DFT results

## amorphous ternary oxide containing indium and zinc in a mole ratio of 2 to 1, O atom (of a hydroxyl; neighbours Zn at 2.06 Å (which has 4 O), In at 2.23 Å (6 O), In at 2.31 Å (6 O); H at 0.980 Å; 0.98 Å from the defect) at interstitial H (charge +1; as a hydroxyl; nearest metals In at 2.6 Å, Zn at 2.6 Å, In at 2.7 Å, In at 3.1 Å and In at 3.2 Å)
r²SCAN ΔSCF results
remark: a learned potential made the glass; includes a lasting rearrangement of the glass; without the cell's charged background, about 0.2 eV higher per unit of positive charge
core-level O 1s binding-energy shift (relative to its element's mean in the defect-free film): 1.42 eV

## slab model of the monoclinic ZrO<sub>2</sub> (011) surface (P21/c, free-standing, 7 cation layers), clean surface
r²SCAN+rVV10 results
remark: not checked against measurements; the k-mesh can miss a band edge
electron affinity (from the bulk band edge, face with the higher vacuum level): 2.54 eV
electron affinity (from the bulk band edge, face with the lower vacuum level): 2.14 eV

## InGaZnO<sub>4</sub> in the amorphous phase, O atom (bonded to 1 In, 2 Ga and 1 Zn; 2.58 Å from the defect) at an O vacancy holding one H (charge +1; as H on metal; the missing O was bonded to 2 In and 1 Ga; nearest metals Ga at 1.8 Å, In at 2.2 Å, In at 3.0 Å, Ga at 3.7 Å and Ga at 3.7 Å)
LAK on r²SCAN geometries results
remark: such values missed their lab check; a learned potential made the glass; the sign means little, as η is near 1
quadrupole coupling C_Q of ¹⁷O: -3.63 MHz

## (101)-oriented α-cristobalite SiO<sub>2</sub> with a single-silanol surface concentration of 4.9 × 10¹⁴ cm⁻², O atom (in C4H10AlO4; bonded to C and Al; accepting an H bond from O) of the adsorbed product of the step O-AlMe(OiPr)* + O3 → O-Al(OiPr)(CH2-OOOH)* (earlier: AlMe2(OiPr) monomer binds at O-H and loses Me as CH4), 0.61 nm⁻² coverage
r²SCAN ΔSCF on r²SCAN+rVV10 geometries results
remark: its lab check passed, but had no case like this; the product may have lower forms
core-level O 1s binding energy (from the vacuum level of the adsorbate-free surface, calibrated to one measured line): 536.91 eV
core-level O 1s binding-energy shift (relative to the substrate's own line): -1.06 eV
initial-state part of the O 1s shift (relative to the substrate's own line): -0.83 eV
final-state (screening) part of the O 1s shift (relative to the substrate's own line): -0.23 eV

## CH<sub>3</sub>NC(ads) → CH<sub>2</sub>NC(ads) + H(ads) on the Cu(111) surface
rev-vdW-DF2 results
remark: this method missed its lab check
activation barrier from the adsorbed reactant: 1.46 eV

## 2H-WS<sub>2</sub> (P63/mmc) substitutionally doped with niobium to 3.7×10²⁰ cm⁻³ (2% of the tungsten sites), layered bulk, periodic dopants (q = 0), undoped r2SCAN+rVV10 cell, w/o SOC
r²SCAN on r²SCAN+rVV10 geometries results
remark: not checked against measurements
shift of the valence band edge on doping (aligned at the host's cores): 0.044 eV
spectral weight kept by the valence band edge: 98 %
share of the valence band edge on Nb: 2.3 %
shift of the conduction band edge on doping (aligned at the host's cores): 0.019 eV
spectral weight kept by the conduction band edge: 99 %
share of the conduction band edge on Nb: 0.5 %

## wurtzite AlN with La on 25% of the cation sites, with the dopants confined to every second basal plane, stress-free, Al36La12N48 cell
r²SCAN results
remark: the same calculation in r2SCAN+rVV10 missed its lab check
electromechanical coupling kt²: 1.1 %

## dissociation step *CCHCHCC → *CHCC + *CHC on the (110) facet of Mo
harmonic transition-state theory on r²SCAN+rVV10//rev-vdW-DF2 results
remark: the same calculation in rev-vdW-DF2 missed its lab check on barriers
log10 of the forward rate constant in s⁻¹ (200 °C): 3.1
log10 of the forward rate constant in s⁻¹ (300 °C): 4.9
log10 of the forward rate constant in s⁻¹ (400 °C): 6.1
log10 of the backward rate constant in s⁻¹ (300 °C, per site at unit coverages): 0.1